Simulation summary

* SnInAg [C2/m, no. 12]: r²SCAN density of electronic states g(E) within roughly 0.2 eV on either side of the Fermi level 0.425 states/eV per atom
* SnPt2S2Se4 [P3m1]: rSCAN density of electronic states g(E) within roughly 0.2 eV on either side of the Fermi level 0.086 states/eV per atom
* AlTi2O [P63/mmc, no. 194]: PBEsol+U density of electronic states g(E) within roughly 0.2 eV on either side of the Fermi level 0.652 states/eV per atom
* Co5AlMo2 [Amm2, no. 38]: HSE density of electronic states g(E) within roughly 0.2 eV on either side of the Fermi level 0.363 states/eV per atom, spin polarisation near the Fermi level 5.68 %, highest spin magnetic moment among all atomic sites 1.961 μB
* Al6Cu3Co [P3m1, no. 156]: HSEsol density of electronic states g(E) within roughly 0.2 eV on either side of the Fermi level 0.141 states/eV per atom
* Cu7Ir [P4/mmm, no. 123], strained +5.4% in shear between [100] and [001]: vdW-DF-C09 density of electronic states g(E) within roughly 0.2 eV on either side of the Fermi level 0.451 states/eV per atom
* Co3Ag3Mo2 [Amm2, no. 38]: GGA-PBEsol density of electronic states g(E) within roughly 0.2 eV on either side of the Fermi level 1.092 states/eV per atom, spin polarisation near the Fermi level -0.06 %, highest spin magnetic moment among all atomic sites 0.431 μB
* Hf6MoSi [Pm-3]: r2SCAN+rVV10 density of electronic states g(E) within roughly 0.2 eV on either side of the Fermi level 1.607 states/eV per atom
* VRh3 [Pm-3m], +0.8% biaxial strain in the (001) plane: HSE (remark: doubtful: the average over energy may be far from the value at the Fermi level itself, and can even change the other way) density of electronic states g(E) within roughly 0.2 eV on either side of the Fermi level 0.365 states/eV per atom
* NiPtFe3Mn [Pmm2, no. 25]: GGA-PBEsol (remark: doubtful) density of electronic states g(E) within roughly 0.2 eV on either side of the Fermi level 0.919 states/eV per atom, spin polarisation near the Fermi level -13.87 %, highest spin magnetic moment among all atomic sites 2.628 μB
* Cu3Ta2 [I4/mmm, no. 139]: revTPSS density of electronic states g(E) within roughly 0.2 eV on either side of the Fermi level 0.837 states/eV per atom
* Ru3Mo2 [P3m1, no. 156], +1.5% [0001] uniaxial strain: r²SCAN density of electronic states g(E) within roughly 0.2 eV on either side of the Fermi level 0.897 states/eV per atom, E_strain 4.444 meV per atom, stress along the uniaxial loading direction (positive for tension) 6.617 GPa